diamond cubic Si [Fd-3m], Sn on Si's site next to interstitial Cu, charge 0, spin 1/2, about C2v symmetry, nucleus: Si with 4 Si at 2.36 to 2.39 Å and 1 Cu at 2.44 Å, 2.44 Å from the atom with the most spin, mean of 2 alike / HSE06 (remark: probably depends on the cell's size; the isotropic part lacks core polarization) / weakest principal silicon-29 hyperfine coupling -23.5 MHz / intermediate-magnitude principal value of the ²⁹Si hyperfine tensor -24.6 MHz / largest-magnitude principal value of the ²⁹Si hyperfine tensor -24.6 MHz
HfSiO4 [I41/amd], Ti on Hf's site next to a vacancy of O, charge -2, spin 1, about Cs symmetry, nucleus: Si with 3 O at 1.69 to 1.70 Å, 2.85 Å from the atom with the most spin / HSE06 (remark: the isotropic part lacks core polarization) / weakest principal silicon-29 hyperfine coupling 42.3 MHz / intermediate-magnitude principal value of the ²⁹Si hyperfine tensor 43.9 MHz / largest-magnitude principal value of the ²⁹Si hyperfine tensor 48.4 MHz
4H-SiC [P6_3mc], B on the Si site complexed with C on the Si site, 4H polytype, charge 0, spin 1/2, on the quasi-cubic site of Si and the quasi-cubic site of Si, about C1 symmetry, nucleus: Si with 4 C at 1.86 to 1.92 Å, 1.92 Å from the atom with the most spin / HSE06 (remark: the isotropic part lacks core polarization) / weakest principal silicon-29 hyperfine coupling 28.6 MHz / intermediate-magnitude principal value of the ²⁹Si hyperfine tensor 30.8 MHz / largest-magnitude principal value of the ²⁹Si hyperfine tensor 33.9 MHz
α-quartz SiO2 [P3221], Ge on Si's site next to Mg on Si's site, charge -1, spin 1/2, about C1 symmetry, nucleus: Si with 4 O at 1.61 to 1.62 Å, 5.78 Å from the atom with the most spin / HSE06 (remark: HSE06, which gave the structure, may spread the hole too far; the isotropic part lacks core polarization) / weakest principal silicon-29 hyperfine coupling 0.63 MHz / intermediate-magnitude principal value of the ²⁹Si hyperfine tensor 1.23 MHz / largest-magnitude principal value of the ²⁹Si hyperfine tensor 1.31 MHz
beta-Si3N4, P on the Si site complexed with Ti on the Si site, charge -2, spin 1/2, about C1 symmetry, nucleus: Si with 4 N at 1.67 to 1.75 Å, 3.1 Å from the atom with the most spin / HSE06 (remark: the isotropic part lacks core polarization) / weakest principal silicon-29 hyperfine coupling -16.3 MHz / intermediate-magnitude principal value of the ²⁹Si hyperfine tensor -16.7 MHz / largest-magnitude principal value of the ²⁹Si hyperfine tensor -20.0 MHz